Calculated properties

BaGa2Ge2 (space group P-3m1) was studied in HSE06, where its density of states within about 0.4 eV of the Fermi level equals 0.139 states/eV per atom.
Within r2SCAN+D3(BJ), a 2D slab of Ti2Pt3S5Se5 (space group Cm) (2 layers) is found to have a cleavage energy of 0.40 J/m².